{"compound": "monoclinic gallium oxide", "system": "In replacing Ga, octahedral Ga position, charge q = 0, defect density 1e20 cm⁻³", "method": "r2SCAN + T-matrix and Boltzmann transport", "remark": "this method missed its lab check; the longest shear waves are probably too slow", "⟨τ_ph-def⁻¹⟩ at 1 THz (mass difference only) [ns⁻¹]": 0.036}
{"compound": "wurtzite gallium nitride", "space_group": "P6_3mc", "system": "Cu replacing Ga, net charge -1, 1 unpaired e⁻, 1E20 defects/cc, free-carrier scattering omitted", "method": "HSE06 (partly with r2SCAN force constants) + T-matrix and Boltzmann transport", "remark": "the same calculation in r2SCAN missed its lab check on dopants that give free carriers; leaves out scattering by the defect's spin or reorientation", "⟨τ_ph-def⁻¹⟩ at 1 THz (mass difference only) [ns⁻¹]": 0.00034, "⟨τ_ph-def⁻¹⟩ at 1.5 THz (mass difference only) [ns⁻¹]": 0.0018, "⟨τ_ph-def⁻¹⟩ at 2 THz (mass difference only) [ns⁻¹]": 0.0059, "⟨τ_ph-def⁻¹⟩ at 3 THz (mass difference only) [ns⁻¹]": 0.036, "⟨τ_ph-def⁻¹⟩ at 4 THz (mass difference only) [ns⁻¹]": 0.18, "⟨τ_ph-def⁻¹⟩ at 6 THz (mass difference only) [ns⁻¹]": 1.2}
{"compound": "cubic diamond (carbon)", "system": "substitutional Bi impurity, 1E20 defects/cc, defect charge +1, free-carrier scattering off", "method": "r2SCAN + T-matrix and Boltzmann transport", "remark": "this method missed its lab check on dopants that give free carriers", "⟨τ_ph-def⁻¹⟩ at 4 THz (mass difference only) [ns⁻¹]": 44, "⟨τ_ph-def⁻¹⟩ at 6 THz (mass difference only) [ns⁻¹]": 1500, "⟨τ_ph-def⁻¹⟩ at 8 THz (mass difference only) [ns⁻¹]": 180, "⟨τ_ph-def⁻¹⟩ at 12 THz (mass difference only) [ns⁻¹]": 70, "⟨τ_ph-def⁻¹⟩ at 16 THz (mass difference only) [ns⁻¹]": 53, "⟨τ_ph-def⁻¹⟩ at 24 THz (mass difference only) [ns⁻¹]": 76}
{"compound": "zinc blende GeSi", "system": "Pb replacing Si, ordered cell, neutral defect density 1e20 cm⁻³", "method": "PBEsol (partly with r2SCAN force constants) + T-matrix and Boltzmann transport", "remark": "the same calculation in r2SCAN missed its lab check; the real, disordered material conducts heat much less well", "⟨τ_ph-def⁻¹⟩ at 0.5 THz (mass difference only) [ns⁻¹]": 0.081, "⟨τ_ph-def⁻¹⟩ at 1 THz (mass difference only) [ns⁻¹]": 2.0, "⟨τ_ph-def⁻¹⟩ at 1.5 THz (mass difference only) [ns⁻¹]": 34, "⟨τ_ph-def⁻¹⟩ at 2 THz (mass difference only) [ns⁻¹]": 190, "⟨τ_ph-def⁻¹⟩ at 3 THz (mass difference only) [ns⁻¹]": 33, "⟨τ_ph-def⁻¹⟩ at 4 THz (mass difference only) [ns⁻¹]": 36}
{"compound": "4H-SiC", "space_group": "P63mc", "system": "Fe on Si's site, 4H polytype, hexagonal (h) Si site, neutral, 1e20 defects/cm³", "method": "r2SCAN + T-matrix and Boltzmann transport", "remark": "this method missed its lab check", "⟨τ_ph-def⁻¹⟩ at 2 THz (mass difference only) [ns⁻¹]": 0.076, "⟨τ_ph-def⁻¹⟩ at 3 THz (mass difference only) [ns⁻¹]": 0.44, "⟨τ_ph-def⁻¹⟩ at 4 THz (mass difference only) [ns⁻¹]": 1.8, "⟨τ_ph-def⁻¹⟩ at 6 THz (mass difference only) [ns⁻¹]": 22, "⟨τ_ph-def⁻¹⟩ at 8 THz (mass difference only) [ns⁻¹]": 100, "⟨τ_ph-def⁻¹⟩ at 12 THz (mass difference only) [ns⁻¹]": 46}
{"compound": "rock salt magnesium oxide", "system": "C replacing O, q = +4, C relaxed off-site to a vacancy–interstitial-like geometry, no electron–phonon scattering, defect density 1e20 cm⁻³", "method": "HSE06 (partly with r2SCAN force constants) + T-matrix and Boltzmann transport", "remark": "the same calculation in r2SCAN missed its lab check on dopants that give free carriers", "⟨τ_ph-def⁻¹⟩ at 2 THz (mass difference only) [ns⁻¹]": 0.0022, "⟨τ_ph-def⁻¹⟩ at 3 THz (mass difference only) [ns⁻¹]": 0.011, "⟨τ_ph-def⁻¹⟩ at 4 THz (mass difference only) [ns⁻¹]": 0.031, "⟨τ_ph-def⁻¹⟩ at 6 THz (mass difference only) [ns⁻¹]": 0.12, "⟨τ_ph-def⁻¹⟩ at 8 THz (mass difference only) [ns⁻¹]": 0.18, "⟨τ_ph-def⁻¹⟩ at 12 THz (mass difference only) [ns⁻¹]": 8.1}
{"compound": "wurtzite aluminum nitride", "space_group": "P6_3mc", "system": "Zr replacing Al, 1E20 defects/cc, defect charge +1, free-carrier scattering off", "method": "HSE06 (partly with r2SCAN force constants) + T-matrix and Boltzmann transport", "remark": "the same calculation in r2SCAN missed its lab check on dopants that give free carriers", "⟨τ_ph-def⁻¹⟩ at 2 THz (mass difference only) [ns⁻¹]": 0.84, "⟨τ_ph-def⁻¹⟩ at 3 THz (mass difference only) [ns⁻¹]": 6.2, "⟨τ_ph-def⁻¹⟩ at 4 THz (mass difference only) [ns⁻¹]": 40, "⟨τ_ph-def⁻¹⟩ at 6 THz (mass difference only) [ns⁻¹]": 190, "⟨τ_ph-def⁻¹⟩ at 8 THz (mass difference only) [ns⁻¹]": 60, "⟨τ_ph-def⁻¹⟩ at 12 THz (mass difference only) [ns⁻¹]": 63}
{"compound": "zinc blende gallium arsenide", "system": "Cl replacing As, 1×10²⁰ cm⁻³ neutral defects, Cl displaced from the lattice site after relaxation", "method": "r2SCAN + T-matrix and Boltzmann transport", "remark": "this method missed its lab check; rough, as an atom is too loosely held to be harmonic", "⟨τ_ph-def⁻¹⟩ at 0.5 THz (mass difference only) [ns⁻¹]": 0.0034, "⟨τ_ph-def⁻¹⟩ at 1 THz (mass difference only) [ns⁻¹]": 0.060, "⟨τ_ph-def⁻¹⟩ at 1.5 THz (mass difference only) [ns⁻¹]": 0.38, "⟨τ_ph-def⁻¹⟩ at 2 THz (mass difference only) [ns⁻¹]": 2.2, "⟨τ_ph-def⁻¹⟩ at 3 THz (mass difference only) [ns⁻¹]": 8.2, "⟨τ_ph-def⁻¹⟩ at 4 THz (mass difference only) [ns⁻¹]": 2.7}